First-principles data

Within HSE06 on r2SCAN+rVV10 geometries, Ca-Zr co-doped wurtzite AlN with 25% Ca and 25% Zr on the cation sites (zero stress, one Al24Ca12Zr12N48 SQS supercell, coherent switching path through the planar layered-hexagonal structure) is found to have a computed electronic band gap (at the transition state) of 1.80 eV.
Within ωB97M-V without VV10//ωB97X-D3(BJ), gaseous B(OH) (name: hydroxoboron) is found to have a permanent dipole moment of 2.98 D.
Within r2SCAN+rVV10 + harmonic transition-state theory on rescaled r2SCAN geometries and vibrations, diffusion of interstitial N in Zr (P6_3/mmc, #194) (along the fastest diffusion direction, nearly isotropic) (remark: the same calculation in r2SCAN missed its lab check on diffusivities) is found to have a base-10 logarithm of the diffusivity D (m²/s) at 100 °C of -39.8, a base-10 logarithm of the diffusivity D (m²/s) at 400 °C of -24.7, a base-10 logarithm of the diffusivity D (m²/s) at 800 °C of -17.7, an Arrhenius activation energy Ea of diffusion at 400 °C of 2.50 eV and a log₁₀ of the diffusivity prefactor in m²/s at 400 °C of -6.0.
Within r2SCAN meta-GGA, an O atom (neighbours Ga at 1.91 Å (which has 4 O), Zn at 2.00 Å (4 O), In at 2.20 Å (6 O), In at 2.30 Å (4 O); 3.32 Å from the defect) at an O vacancy holding one H (charge 0; as H on metal; the missing O was bonded to 2 In and 2 Zn; nearest metals In at 1.9 Å, Zn at 2.0 Å, Zn at 2.2 Å, In at 2.7 Å and Zn at 3.5 Å) in amorphous In-Ga-Zn oxide (In:Ga:Zn = 1:1:2) (remark: a learned potential made the glass; this form is never the stable one in HSE06) is found to have an atomic s spin population ρs in the PAW sphere of 0.005 electrons and a p component of the local spin magnetization in the PAW sphere of 0.039 electrons.
an otherwise bare In2O3(111) slab in the bixbyite structure carrying 6.8 adsorbed HCl per nm² (1.78 nm² surface cell) was studied in r2SCAN+rVV10 (remark: a rebuilt layer, which a real surface needn't reach; from a provisional projection), where its initial-state average ICOHP of the back bonds to In left unbroken, for surface O that gains 1 added H neighbours equals -3.97 eV and its back-bond strength as mean ICOHP after modification, intact O–In bonds of surface O bonded to 1 added H equals -3.24 eV.
the gas-phase reaction InH2(nPr) → InH3 + propene was studied in transition-state theory on ωB97M(2)//PBE0-D3(BJ) (remark: not checked against measurements), where its decadic logarithm of k∞ in s⁻¹ at a temperature of 200 °C equals -2.7, its decadic logarithm of k∞ in s⁻¹ at a temperature of 300 °C equals 0.0 and its decadic logarithm of k∞ in s⁻¹ at a temperature of 400 °C equals 2.0.
A nearest-neighbor Sn_Ge–H_i pair in α-Ge (at the measured lattice, charge -1, atom: Ge with 1 H at 1.66 Å, 3 Ge at 2.43 Å and 1 Sn at 2.81 Å, 1.7 Å from the defect) was studied in r2SCAN meta-GGA, where its Ge Bader charge q (ground state) equals 0.23 e and its shift in the QTAIM atomic charge of Ge from its value in the defect-free crystal equals 0.23 e.
Within r2SCAN + a Boltzmann size-effect model, Re3N (P-6m2) ((0001) top surface, current in that plane and perpendicular to [11-20], single crystal with fully diffuse surfaces) (remark: not checked against measurements; its bulk resistivity comes from a calculation that missed its lab check) is found to have a thin-film resistivity at 295 K and 5 nm thickness of 21.9 micro-ohm cm, a thin-film resistivity at 295 K and 10 nm thickness of 19.4 micro-ohm cm and a thin-film resistivity at 295 K and 20 nm thickness of 18.0 micro-ohm cm.
A Ga atom (bonded to 5 O; 3.89 Å from the defect) at an O vacancy holding two H (charge 0; as two H on metals; the missing O was bonded to 3 In and 1 Zn; nearest metals Zn at 1.9 Å, In at 2.2 Å, In at 2.2 Å, In at 2.3 Å and Zn at 3.0 Å) in InGaZnO4 with an amorphous structure was studied in HSE06 on r2SCAN geometries (remark: such values missed their lab check; a learned potential made the glass), where its C_Q (e²qQ/h) of ⁷¹Ga equals -9.5 MHz.
the gas-phase reaction Co(tmeda)Cl2 → Co(CH3N(CH2)CH2CH2N(CH3)CH3)Cl + HCl (tmeda: tetramethylethylenediamine) was studied in ωB97M(2)//ωB97M-V (remark: the same calculation in ωB97M-V missed its lab check on main-group barriers; the saddle lies below the separated products; a bond opens before this saddle, over an unknown barrier), where its activation enthalpy of an individual reaction step at 298 K equals 232.7 kJ mol⁻¹.
Within ωB97M-V//ωB97X-D3(BJ), the reaction CH2F2(g) + e⁻ → CH2F⁺(g) + F⁻(g) + e⁻ (remark: not checked against measurements) is found to have a minimum energy thermochemically required for the reaction at 0 K of 10.71 eV.
Within r2SCAN+rVV10, the removal of one surface atom as SiCl4(g) on rearranged form of amorphous SiO2 with free OH, after adsorbing 5.5 HCl per nm² (1.45 nm² cell) (remark: not checked against measurements; a rebuilt layer, which a real surface needn't reach; an upper bound; one patch of a glass that a learned potential made) is found to have a removal energy at the easiest site found, with any ligands taken from the surface of 1.75 eV.
Within LAK + a wind-force scattering model, a single Al self-diffusion hop by the vacancy mechanism in Pt2Al3 (P-3m1, #164) (Al(2d) → equivalent Al(2d), d = 2.87 Å, jump vector (0.33, 0.67, -0.29) in units of a, b, c) (remark: the same calculation in r2SCAN missed its lab check; its sign is often wrong in transition metals) is found to have a wind effective charge–resistivity product K for current along the hop direction (negative if the atom is pushed with the electrons) of -89 micro-ohm cm.
antipolar orthorhombic (Pbca) Hf0.5Zr0.5O2 with Mg on 3.12% of the cation sites and compensating vacancies on 1.56% of the O sites (clamped to the polar phase's (111) plane at +1% biaxial strain, in its own lowest orientation, one quasi-random Zr16Hf15MgO63 cell) was studied in HSE06 on r2SCAN+rVV10 geometries (remark: not checked against measurements), where its energy relative to the polar orthorhombic Pca2_1 film equals -1.6 meV per formula unit.
SiCl(CH3)3 on the (111) surface of copper was studied in rev-vdW-DF2, where its maximum C-Si bond length within the adsorbate equals 1.87 angstrom and its Si-Cl bond length of the adsorbed species equals 2.13 angstrom.
Within ωB97M-V//ωB97X-D3(BJ), the gas-phase ion-pair formation e⁻ + Si(OMe)2(OtBu) → Si(OMe)2⁺ + OtBu⁻ + e⁻ (remark: not checked against measurements) is found to have a minimum energy thermochemically required for the reaction at 0 K of 9.53 eV.
A hydroxyl's H at interstitial H (charge +1) in a-InGaZnO (In:Ga:Zn = 3:1:2) was studied in HSE06 on r2SCAN geometries (remark: such values missed their lab check, which had only other elements; a learned potential made the glass; some sites aren't minima in HSE06; some sites include a lasting rearrangement of the glass), where its ²H quadrupole coupling e²qQ/h (C_Q), average magnitude over 22 sites equals 0.243 MHz, its lowest absolute value of C_Q(²H) across 22 sites equals 0.104 MHz, its max abs(C_Q) for ²H over 22 sites equals 0.306 MHz, its site-to-site variation in the absolute ²H quadrupole coupling constant C_Q (1σ, 22 sites) equals 0.049 MHz, its size of the quadrupole coupling C_Q of ²H (mean over the 3 sites where its O is bonded to 2 In) equals 0.247 MHz and its mean magnitude of the ²H quadrupolar coupling constant C_Q over the 7 sites whose O is bonded to 2 In and 1 Zn equals 0.246 MHz.
the reaction IrCp(CO)2(g) + AlI3(g) + 1/2 H2(g) → IrAl(s) + CpH(g) + 2 CO(g) + 3/2 I2(g) was studied in r2SCAN+rVV10//rev-vdW-DF2 (remark: this method missed its lab check, putting depositions too far uphill), where its reaction energy (electronic) equals 2.23 eV, its free energy of reaction, ΔGr, at 200 °C and a partial pressure of 1 bar for each gas equals 0.92 eV, its free energy of reaction, ΔGr, at 300 °C and a partial pressure of 1 bar for each gas equals 0.66 eV and its free energy of reaction, ΔGr, at 400 °C and a partial pressure of 1 bar for each gas equals 0.41 eV.
Within r2SCAN meta-GGA, C at the coincidence interface of Ir(111) with N-terminated WC-type TaN(0001) (substituting on the most open Ir site, one solute atom per 1.02 nm², matched at 16:13 surface cells, rotated by 13.9°, TaN strained by 2.7% and 2.7%) (remark: not checked against measurements; an idealized interface, with no sites tried inside the TaN; the solute relaxes over 1 Å off that site) is found to have a segregation energy relative to an interstitial site in bulk Ir (negative = favorable segregation) of -1.06 eV.
Within r2SCAN meta-GGA, a-Al2O3/a-InGaZnO4 interface with a nearby oxygen vacancy (at a depth of 2.5 Å in amorphous InGaZnO4 from interface 2, with 1 Ga, 2 In and 1 Zn nearest neighbors) (remark: one site in one model; one charge is only metastable; the glass itself may hold the carrier; a nearby site is lower; a lower state of another sort isn't counted; a lower structure may be missing; the same calculation in HSE06 missed its lab check) is found to have an ε(+2/+1) − E_VBM, a-InGaZnO4 of 2.25 eV.
Within transition-state theory on optB88-vdW//r2SCAN+rVV10, pyridine adsorbed on amorphous Al2O3 with 7.2 OH per nm² (1.11 nm² cell) (remark: not checked against measurements; includes a surface proton's move; one patch of a glass that a learned potential made; the slab has a lower form) is found to have a kB T² d ln k_des/dT for molecular desorption at 250 °C of 1.34 eV, a lg(k_des/s⁻¹), molecular desorption, T = 150 °C of 1.1, a lg(k_des/s⁻¹), molecular desorption, T = 250 °C of 4.2, a lg(k_des/s⁻¹), molecular desorption, T = 350 °C of 6.3 and a lg(k_des/s⁻¹), molecular desorption, T = 450 °C of 7.7.
the gas-phase reaction Al(MeCp)(CH3)2 → Al(CH3)2 + MeCp was studied in PBE0-D3(BJ) (remark: not checked against measurements), where its ΔrH(298 K) equals 317.1 kJ mol⁻¹ and its ΔS at 298 K and 1 bar equals 189 J/(mol K).
Within LC-ωPBE-D3(BJ)/SMD//B3LYP-D4 with no outer waters, the formation of [Si(C3H5O3)(OH)3] and H2O from [Si(OH)4] and C3H6O3 in aqueous solution (ligand, in any protonation state: L-lactate) (remark: not checked against measurements, and ωB97M-V/SMD's mean absolute error on binding constants is 8.1 log units) is found to have a base-10 logarithm of the equilibrium constant at 25 °C of -2.5.
Within a collision-limit estimate on CCSD(T)//PBE0-D3(BJ), the gas-phase reaction Mo(cod)(CO)4 → Mo(cod)(CO)3 + CO (cod: 1,5-cyclooctadiene) (remark: not checked against measurements) is found to have a common logarithm of an upper bound on the high-pressure-limit rate constant in s⁻¹ at 200 °C of 1.9, a common logarithm of an upper bound on the high-pressure-limit rate constant in s⁻¹ at 300 °C of 4.8 and a common logarithm of an upper bound on the high-pressure-limit rate constant in s⁻¹ at 400 °C of 6.8.
4H-SiC (P63mc) doped with tin to 1.3×10²¹ cm⁻³ (2.78% of the carbon sites) (neutral dopant in a periodic supercell, hexagonal site with 4 Si neighbors, undoped r2SCAN lattice parameters, 3m site symmetry, without SOC) was studied in TASK on r2SCAN geometries (remark: not checked against measurements; another form is close in energy, and other methods may prefer it; the valence band edge is ill-defined), where its computed mean energy of the second-lowest impurity band in the gap (above the valence band edge) equals 0.76 eV, its computed bottom of the second-lowest impurity band in the gap (above the valence band edge) equals 0.54 eV, its computed top of the second-lowest impurity band in the gap (above the valence band edge) equals 1.47 eV, its filling of the second-lowest impurity band in the gap equals 100 %, its share on Sn of the second-lowest impurity band in the gap equals 33 % and its share on Sn's neighbors of the second-lowest impurity band in the gap equals 20 %.
Within r2SCAN+rVV10 with HSE06 band edges, B_Mo in 2H-MoSe2 (P6_3/mmc, #194) (remark: a lower state may be missing; this method missed its lab check) is found to have a (-1/0) charge transition level above the VBM of 0.61 eV and a (-1/0) charge transition level below the CBM of 0.79 eV.
Within B2GP-PLYP-D3(BJ)//ωB97X-D3(BJ), the dissociation of HOCl into OH and Cl in the gas phase (remark: not checked against measurements) is found to have a BDE at 0 K of 2.20 eV.
an extra H atom in amorphous WSi2 (mean over cells) was studied in r2SCAN meta-GGA (remark: not checked against measurements; a cell of the glass isn't fully settled; the chain of hops may not join up in DFT; a learned potential made the glass), where its zero-point correction to the activation energy of permeation (from H2 gas) equals 0.03 eV and its zero-point correction to the activation energy of diffusion equals -0.02 eV.
As_Al in wurtzite AlN (off-centre As configuration, q = -2, n_def = 1 × 10^20 cm^-3, phonon–electron scattering omitted) was studied in r2SCAN + T-matrix and Boltzmann transport (remark: this method missed its lab check on dopants that give free carriers; the defect's scattering is probably a little low), where its ⟨τph-def⁻¹⟩ at 2 THz equals 5.8 ns⁻¹, its ⟨τph-def⁻¹⟩ at 3 THz equals 280 ns⁻¹, its ⟨τph-def⁻¹⟩ at 4 THz equals 120 ns⁻¹, its ⟨τph-def⁻¹⟩ at 6 THz equals 220 ns⁻¹, its ⟨τph-def⁻¹⟩ at 8 THz equals 200 ns⁻¹ and its ⟨τph-def⁻¹⟩ at 12 THz equals 180 ns⁻¹.
An O atom (neighbours In at 2.06 Å (which has 6 O), In at 2.07 Å (4 O), In at 2.21 Å (6 O); 3.05 Å from the defect) at an O vacancy holding one H (charge 0; as H on metal; the missing O was bonded to 2 In, 1 Ga and 1 Zn; nearest metals Ga at 1.9 Å, In at 2.4 Å, Zn at 2.5 Å, In at 2.6 Å and In at 3.6 Å) in amorphous In-Ga-Zn oxide (In:Ga:Zn = 3:2:1) was studied in HSE06 on r2SCAN geometries (remark: a learned potential made the glass; it may ionize in a larger cell; this form is never the stable one in HSE06), where its atomic s spin population ρs in the PAW sphere equals 0.006 electrons and its p component of the local spin magnetization in the PAW sphere equals 0.077 electrons.
HCOOH(ads) → HCOO(ads) + H(ads) on the Rh(111) surface was studied in harmonic transition-state theory on r2SCAN+rVV10//rev-vdW-DF2 (remark: the same calculation in rev-vdW-DF2 missed its lab check on barriers; the slab's lower magnetic state isn't used), where its log10 of the forward rate coefficient in s⁻¹ at 200 °C equals 10.6, its log10 of the forward rate coefficient in s⁻¹ at 300 °C equals 11.0, its log10 of the forward rate coefficient in s⁻¹ at 400 °C equals 11.3, its log10 of the backward rate constant in site⁻¹ s⁻¹ at 300 °C and unit coverages equals 4.0 and its log10 of the reactive sticking probability at 300 °C equals 0.0.
threefold-coordinated Si atom bonded to two Si and one O, close to the interface of HfO2/SiO2 on Si(001) (0.6 Å into the Si from interface 1, the upper (001) face of Si against SiO2, total charge 0, reaction: Si• + H2O → Si-OH + H) was studied in LC-ωPBE (remark: one path at one site in one model; the released atom ends up bonded, not free; an end point may not be fully relaxed; the path dips below its end; not checked against measurements), where its reverse barrier equals 0.84 eV.